DFT results

Al<sub>2</sub>O<sub>3</sub> film on the Ga-terminated GaAs(001) substrate, Al atom (bonded to 5 O at 1.75 to 1.96 Å; 5.5 Å into the amorphous Al2O3 from the interface) in a stack
functional: HSE06
remark: one small model of the interface
IAO atomic charge of aluminum in the electronic ground state: 1.27 e

gaseous Ru(acac), name: (acetylacetonato)ruthenium
functional: ωB97M-V//ωB97X-D3(BJ)
remark: a ground state's spin is unsure
electronic spin-state splitting E<sub>quartet</sub> − E<sub>doublet</sub>: 0.14 eV

clean C54-TiSi<sub>2</sub>(001), HfCl4 adsorbed on a full inhibitor layer of 3-hexyne (bound by hexyne → C6H9* + H*; 2.6 per nm²), less one molecule per cell,, slab cell with a surface area of 1.57 nm²
functional: r2SCAN+rVV10
remark: the slab has a lower form
nearest-neighbour distance from the molecule's Cl to surface Ti: 2.42 Å
nearest-neighbour distance from the molecule's Hf to surface Si: 2.73 Å
height of the precursor's Hf relative to the undisturbed layer's topmost non-H atom: -1.2 Å
net charge of the adsorbed molecule by Bader charge analysis: -0.62 e

aqueous cleavage of the Si-O bond of SiF3-OAs(OH)2 (a cluster model of arsenic-doped oxide) by HF with H3O⁺, 3 more waters included explicitly, 1 mol dm⁻³ etchant with its components already associated, proceeds associatively
functional: ωB97M-V/SMD//B3LYP-D4
remark: this method missed its lab check; the change with temperature is unreliable
overall free-energy barrier ΔG‡ (80 °C, largest climb from the reactants or any earlier minimum): 44.5 kJ mol⁻¹
per-bond log10 TST rate (rate in s⁻¹) for 1 M preassociated etchant at T = 80 °C: 6.3